Simulation summary

## the gas-phase reaction MoOF2 → MoF2 + O
ωB97M(2)//PBE0-D3(BJ) results
remark: not checked against measurements
Δ_rH(298 K): 678.3 kJ mol⁻¹